Calculated properties

DFT-LDA predicts that As at the Si position (site 6 of 7) in Ge3Si7 (Cm) (site fraction 1/21) has a computed largest energy gap near the Fermi level of 0.458 eV and a computed energy gap between occupied and unoccupied states of 0.000 eV. Measurements on Si0.70Ge0.30 (alloy, amorphous) find an optical gap of 1.5 eV (film, hydrogenated (a-Si1-xGex:H)). DFT (PBEsol) predicts that Ni2HfTiO6 (R3) has a largest on-site spin moment of 1.522 μ_B.